First-principles data

MgZnSn2O6 (No. 146) by LDA => harmonic mean of the directional hole effective masses 2.035 m0
B6O (No. 166), external pressure of 6 GPa by r²SCAN (remark: without LO-TO splitting) => maximum zone-center phonon frequency (no LO-TO splitting) 1196 1/cm